{"formula": "amorphous InGaZnO4 of low density (5.53 g/cm³)", "case": "hydroxyl's O at interstitial H (charge +1)", "xc": "r2SCAN with half a core hole", "remark": "such values missed their lab check; a learned potential made the glass; some sites aren't minima in HSE06; some sites include a lasting rearrangement of the glass", "mean shift of the O K-edge absorption onset for the 7 sites coordinated by 1 Ga and 2 Zn, relative to the same atom in the defect-free structure [eV]": 2.27, "O K-edge XANES onset-energy shift relative to the defect-free host at the same atom, averaged over the 6 sites coordinated by 2 In [eV]": 1.90, "mean shift of the O K-edge absorption onset for the 5 sites coordinated by 2 In and 1 Zn, relative to the same atom in the defect-free structure [eV]": 2.06, "O K-edge XANES onset-energy shift relative to the defect-free host at the same atom, averaged over the 3 sites coordinated by 3 In [eV]": 2.14, "mean shift of the O K-edge absorption onset for the 4 sites coordinated by 1 In and 1 Ga, relative to the same atom in the defect-free structure [eV]": 1.78, "O K-edge XAS onset shift versus the same atom in the defect-free cell, averaged over 3 sites with 1 In, 1 Ga and 1 Zn neighbours [eV]": 2.13}
{"formula": "a-InGaZnO (In:Ga:Zn = 1:1:2)", "case": "O atom (neighbours Ga at 1.91 Å (which has 3 O), Zn at 2.11 Å (4 O), In at 2.12 Å (5 O), In at 2.31 Å (6 O); 2.36 Å from the defect) at an O vacancy (charge 0; the missing O was bonded to 1 In, 1 Ga and 1 Zn; nearest metals Ga at 1.4 Å, In at 1.8 Å, Zn at 2.4 Å, Zn at 3.2 Å and Zn at 3.3 Å)", "xc": "r2SCAN with a full core hole", "remark": "such values missed their lab check; a learned potential made the glass", "O K-edge absorption onset shift relative to the same atom without the defect [eV]": -0.06, "O K-edge absorption centroid shift relative to the same atom without the defect [eV]": 0.13}
{"formula": "amorphous ternary oxide containing gallium and zinc in a mole ratio of 5 to 1", "case": "O atom (neighbours Ga at 1.84 Å (which has 3 O), Ga at 1.86 Å (4 O), Zn at 1.87 Å (4 O); 2.96 Å from the defect) at an O vacancy (charge 0; the missing O was bonded to 3 Ga; nearest metals Ga at 1.5 Å, Ga at 1.6 Å, Ga at 2.2 Å, Ga at 3.4 Å and Ga at 3.7 Å)", "xc": "r2SCAN with a full core hole", "remark": "such values missed their lab check; a learned potential made the glass", "O K-edge absorption onset shift relative to the same atom without the defect [eV]": -0.12, "O K-edge absorption centroid shift relative to the same atom without the defect [eV]": -0.17}
{"formula": "amorphous In-Ga-Zn oxide (In:Ga:Zn = 3:2:1)", "case": "O atom (neighbours Ga at 1.88 Å (which has 4 O), Ga at 2.01 Å (5 O), In at 2.13 Å (5 O), In at 2.45 Å (5 O); 3.39 Å from the defect) at an O vacancy (charge 0; the missing O was bonded to 1 In, 1 Ga and 2 Zn; nearest metals In at 1.7 Å, Zn at 1.9 Å, Zn at 2.2 Å, Ga at 2.6 Å and In at 3.6 Å)", "xc": "LAK with a full core hole on r2SCAN geometries", "remark": "such values missed their lab check; a learned potential made the glass; includes a lasting rearrangement of the glass", "O K-edge absorption onset shift relative to the same atom without the defect [eV]": -0.15, "O K-edge absorption centroid shift relative to the same atom without the defect [eV]": 0.20}
{"formula": "a-Ga₂O₃", "case": "O atom (of a hydroxyl; neighbours Ga at 1.96 Å (which has 5 O), Ga at 2.05 Å (6 O), Ga at 2.14 Å (5 O); H at 0.992 Å; 0.99 Å from the defect) at interstitial H (charge +1; as a hydroxyl; nearest metals Ga at 2.4 Å, Ga at 2.4 Å, Ga at 2.5 Å, Ga at 2.5 Å and Ga at 2.6 Å)", "xc": "LAK with a full core hole on r2SCAN geometries", "remark": "such values missed their lab check; a learned potential made the glass", "O K-edge absorption onset shift relative to the same atom without the defect [eV]": 1.98, "O K-edge absorption centroid shift relative to the same atom without the defect [eV]": 0.72}